Calculated properties

neutral Br atom interacting with a neutral Sr atom in vacuum, spin-polarized (unrestricted), lowest state found
functional: scalar-relativistic r2SCAN
⟨S²⟩ value at R = 0.7 Å: 0.75
⟨S²⟩ value at R = 0.8 Å: 0.75
⟨S²⟩ value at R = 0.9 Å: 0.75
⟨S²⟩ value at R = 1 Å: 3.75
⟨S²⟩ value at R = 1.1 Å: 3.75
⟨S²⟩ value at R = 1.2 Å: 3.75

Si(100)-(2×1):H with one H bonded to each Si of every dimer, gain peak (mostly the antisymmetric C-H stretch of CH3 bonded to C) in the infrared difference spectrum (after less before, reacting groups only, field normal to the surface, 20 cm-1 line width) of the step Si-H* + Hf(NEtMe)4 → Si-Hf(NEtMe)3* + HNEtMe, 1.2 nm² surface cell
functional: r2SCAN+rVV10
remark: the product may have lower forms
harmonic vibrational wavenumber ν̃: 3087 cm⁻¹

Si2=N• dangling bond near the Si3N4/polar GaN interfaces, 2.4 Å into the amorphous Si3N4 from interface 2, the N face, (000-1), of GaN against Si3N4, total charge +1, reaction: N-H + H on an anion → bare N + H2
functional: HISS
remark: one path at one site in one model; the atom ends bonded to another, not bare; not checked against measurements
energy of the final configuration relative to an isolated uncharged dangling bond, H2 in vacuum and a hole at the valence-band maximum of GaN: -1.88 eV

reaction 1/3 Ru3(CO)12(g) → Ru(s) + 4 CO(g)
functional: optB88-vdW//rev-vdW-DF2
remark: this method missed its lab check, putting depositions too far uphill
ZPE-uncorrected reaction energy (electronic energies only): 3.18 eV
reaction Gibbs energy at 200 °C with all gaseous species at partial pressures of 1 bar: 0.38 eV
reaction Gibbs energy at 300 °C with all gaseous species at partial pressures of 1 bar: -0.15 eV
reaction Gibbs energy at 400 °C with all gaseous species at partial pressures of 1 bar: -0.68 eV

reaction Mo(C6H6)2* → Mo(cyclo[CCHCHCHCHCH])(C6H6)* + H* on Mo(110) precovered with 11.4 O per nm², supercell area of 1.75 nm²
functional: RPBE//rev-vdW-DF2
remark: the layer has a lower arrangement that the search missed; the barrier may be too high, as the path starts above the reactants' lowest state; the layer rearranges into a higher form than its reference, and a lower one may exist
transition-state energy referenced to the vapor-phase reactant: 1.26 eV

neutral Cu atom interacting with a neutral Sr atom in vacuum, lowest state found, referenced to the free atoms
functional: scalar-relativistic PBE0
remark: not checked against measurements
interaction potential at an internuclear distance of 0.25 Å: 11153.1 eV
interaction potential at an internuclear distance of 0.3 Å: 7246.2 eV
interaction potential at an internuclear distance of 0.35 Å: 4820.9 eV
interaction potential at an internuclear distance of 0.4 Å: 3363.7 eV
interaction potential at an internuclear distance of 0.45 Å: 2407.4 eV
interaction potential at an internuclear distance of 0.5 Å: 1753.4 eV

gaseous BCl2(NCO)
functional: PBE0-D3(BJ)
B-Cl bond length (central atom to ligand): 1.743 Å
B-N bond length (central atom to ligand): 1.405 Å
partial charge on the central B from IAO population analysis: 0.29 e
QTAIM charge on the central B: 2.17 e

face-centred cubic rhodium (111) with a thin melt-quenched Si3N4 cap layer, film areal density 48×10¹⁴ cm⁻², averaged over 2 structural models, A = 100 Å²
functional: PBEsol + Boltzmann transport
remark: the same calculation in r2SCAN missed its lab check; a learned potential made the layer
complement of the specularity parameter, 1 - p (0 for specular scattering): 0.864
resistivity increase due to surface scattering times film thickness, per surface, for thick films: 4.51 μΩ cm nm

tetragonal (P42/nmc) ZrO2 with Si on 12.5% of the cation sites, with the dopants filling adjacent cation planes in turn, normal to the polar phase's a axis, stress-free, Zr28Si4O64 cell
functional: r2SCAN+rVV10
remark: this method missed its lab check; the tetragonal cell is distorted, and is tetragonal only on average
relative energy (polar Pca2_1 phase = 0): -56.5 meV per formula unit

3-hexyne adsorbed on bare Cu(111), undissociated, 0.67 molecules/nm²
functional: r2SCAN+rVV10
shortest C-Cu bond length between adsorbate and surface: 2.06 Å
maximum change in C–C bond length upon adsorption: 0.166 Å

non-crystalline In–Ga–Zn oxide with [In]:[Ga]:[Zn] = 1:4:1, O atom (bonded to 2 In, 1 Ga and 1 Zn; 3.52 Å from the defect) at interstitial H (charge +1; as a hydroxyl; nearest metals In at 2.5 Å, In at 2.7 Å, Ga at 3.0 Å, In at 3.2 Å and In at 3.3 Å)
functional: HSE06 on r2SCAN geometries
remark: such values missed their lab check; a learned potential made the glass
¹⁷O QCC (C_Q): -3.69 MHz

a-Al2O3 between platinum (111) contacts, Al atom (bonded to 4 O at 1.74 to 1.79 Å; 2.9 Å into the amorphous Al2O3 from the electrode's outer plane) in a stack
functional: LAK ΔSCF on r2SCAN geometries
remark: atoms' shifts narrowly missed their lab check; one small model of the interface; the oxide's binding energies are probably too high
XPS binding energy of Al 2p with respect to the Fermi level, calibrated to a single experimental line: 73.63 eV

CN adsorbed on Rh(111) precovered with 6.0 N per nm², 1.01 nm² cell
functional: optB88-vdW//rev-vdW-DF2
remark: the same calculation in rev-vdW-DF2 missed its lab check on clean surfaces; the layer has a lower arrangement that the search missed
formation energy w.r.t. CH4(g) + NH3(g) + H2(g): 2.65 eV
adsorption energy penalty vs. the clean surface (positive = weaker binding): 0.46 eV

wurtzite GaN (space group P63mc), interstitial Rh, net spin 1 μB at charge +2 and 2 μB at charge +1
functional: HISS + one-dimensional multiphonon theory with HSE06 coupling
remark: other routes probably dominate; depends on where the coupling is taken; such values missed their lab check badly, and real capture can be far faster
electron-capture cross section of the +2 charge state at 300 K, direct multiphonon process: 1.4e-19 cm²

gas-phase reaction HfI4 + SiH(OSiH3)3 → HfHI3 + SiI(OSiH3)3, second reactant: a molecular model of a hydride; surface modeled: silica
functional: ωB97X-D3(BJ)
first reactant's reacting Hf–I bond length: 2.64 Å
Mayer bond order (MBO) of the reactive Hf–I bond in the first reactant: 1.26
Hf partial charge in the first reactant (Hirshfeld scheme): 0.39 e
Si–H bond length (reacting bond, second reactant): 1.47 Å
second-reactant Mayer bond order for the Si–H bond that undergoes reaction: 0.97
reaction-site Si charge in the second reactant from Hirshfeld population analysis: 0.56 e

gaseous HN3⁻, doublet, anion of: hydrazoic acid
functional: ωB97X-D3(BJ)
remark: the ion is at best metastable
shortest bond distance r(N–N): 1.193 Å
longest N–N bond: 1.341 Å
r(N–H): 1.021 Å

clean (100) surface of MgO, C atom (in C5H7O2; bonded to O and 2 C; one of 2 alike) of reacted acetylacetone (enol) (split into C5H7O2 (on Mg) and H (on O)), coverage 0.71 × 10¹⁴ cm⁻²
functional: PBEsol ΔSCF on r2SCAN+rVV10 geometries
remark: other products may be lower; less sure, as electrons probably drifted into a level that the hole pulls down
C 1s binding energy (referenced to the vacuum level of the adsorbate-free surface, calibrated to one measured line): 291.13 eV

the (32-53) twin boundary in hcp Zr
functional: GGA-PBEsol
remark: the same calculation in r2SCAN missed its lab check; a lower structure may exist; may depend on the cell's size
GBE (grain boundary energy): 0.575 J m⁻²

bilayer HfSe2 in antiparallel alignment as it slides from the AbC AcB to the AbC BaC configuration, under 2 GPa of vertical compressive stress, atomic planes lettered upward, capitals mark anions
functional: r2SCAN+rVV10
remark: not checked against measurements
γ_DW (shear, Frenkel-Kontorova): 0.928 eV/nm
tensile domain-wall energy per unit length in the FK model: 1.452 eV/nm
width of a tensile stacking boundary according to the Frenkel-Kontorova model: 5.27 nm

β-ZrF4 (100) surface, reaction Zr* + 4 F* + 4 HBr(g) → Zr vacancy + ZrBr4(g) + 4 HF(g) at a top Zr atom (originally bonded to 6 F), 1.54 nm² supercell
functional: RPBE//r2SCAN+rVV10
remark: r2SCAN+rVV10 missed its lab check on which materials etch
ΔE_overall per atom removed: 1.58 eV

alpha-aluminum(III) oxide, Al-site Mn
functional: DD-RSH-CAM
remark: this charge state isn't settled
nearest-neighbor Mn-O distance (charge state -1): 1.99 Å
off-center displacement of Mn (charge state -1): 0.18 Å

(La, Al) co-substituted perovskite SrTiO3 (1 La on Sr sites and 1 Al on Ti sites per 4 formula units), lowest-energy configuration found, zero stress, space group P2
functional: r2SCAN+rVV10
remark: not checked against measurements
O character of the VBM: 0.97
fraction of Ti character at the bottom of the conduction band: 0.96

Al(C2H5)(hfac) adsorbed on Al-terminated θ-CuAl2(001), hfac: hexafluoroacetylacetonate
functional: optB88-vdW//rev-vdW-DF2
remark: the same calculation in rev-vdW-DF2 missed its lab check
formation energy with Al(s), CH4(g), H2O(g), HF(g) and H2(g) as reference species: 6.29 eV

low-density a-InGaZnO4 model with ρ = 5.53 g·cm⁻³, O atom (bonded to 2 In, 1 Ga and 1 Zn at 1.84 to 2.38 Å), quenched structure 7, no defects
functional: r²SCAN
remark: such values missed their lab check; a learned potential made the glass
¹⁷O QCC (C_Q): -2.63 MHz
electric field gradient asymmetry parameter: 0.57

(110)-oriented ZnF2 surface, ligand transfer F* + Al(CH3)3 → CH3* + AlF(CH3)2, which hands CH3 to a top Zn atom (originally bonded to 5 F), 1.65 nm² supercell
functional: r2SCAN+rVV10
remark: this method missed its lab check on barriers; a lower path may exist; no saddle was found; the barrier may be largely the molecule's release from another site
activation energy E_a, referenced to the adsorbed state: 1.94 eV

W vacancy in amorphous W39Si23N38, site-averaged
functional: r²SCAN
remark: not checked against measurements; a learned potential made the glass; sites were chosen for an easy hop of the host's atom
E_f (vs. bulk W): 1.14 eV

cubic Nb (columbium) (space group Im-3m), tensile axis ∥ [110], all other σ_ij = 0
functional: r²SCAN
remark: the structure may change to another form before the highest stress; past the first instability in r2SCAN
transverse strain ε_[001] under an applied tensile strain of 45%: -7.9 %

InAl7N8 (space group Cm), Si on In's site, an ordered alloy
functional: r2SCAN with HSE06 band edges
remark: this method missed its lab check
maximum stable charge state, q_max: 1 e
lowest stable charge state: 0.00 e

TiBr2(ads) → TiBr(ads) + Br(ads) on Si-terminated C54-phase TiSi2(111)
functional: harmonic transition-state theory on r2SCAN+rVV10//rev-vdW-DF2
remark: the same calculation in rev-vdW-DF2 missed its lab check on barriers
log10 of the forward rate constant in s⁻¹ at 200 °C: 8.2
log10 of the forward rate constant in s⁻¹ at 300 °C: 8.9
log10 of the forward rate constant in s⁻¹ at 400 °C: 9.4
log10 of the reverse rate constant in s⁻¹ at 300 °C, per site at unit coverages: 10.5

reaction TaCp(CO)* → Ta(CO)* + (Cp)* on Al-terminated Al3Ta(110)
functional: harmonic transition-state theory on rev-vdW-DF2
remark: this method missed its lab check on barriers; only an estimate, as no saddle converged
log10 of the forward rate constant in s⁻¹ at 200 °C: -14.4
log10 of the forward rate constant in s⁻¹ at 300 °C: -9.5
log10 of the forward rate constant in s⁻¹ at 400 °C: -6.1
log10 of the reverse rate constant in s⁻¹ at 300 °C, per site at unit coverages: 6.9

α-cristobalite SiO2(101) with 4.9 F per nm², reaction Si* + F* + NH3(g) → Si(NH2)* + HF(g) at a top Si atom (originally bonded to 3 O and 1 F), 1.63 nm² cell
functional: ωB97M-V//r2SCAN+rVV10
remark: not checked against measurements
reaction energy of ligand uptake: 0.71 eV

SiMe4 adsorbed on bare Ge(100), with buckled dimers (p(2×2)), undissociated, 0.78 molecules/nm²
functional: r2SCAN+rVV10
surface distortion energy: 0.01 eV
E_def(adsorbate): 0.02 eV
E_int between the deformed adsorbate and surface: -0.50 eV
nonlocal dispersion component of E_ads: -0.29 eV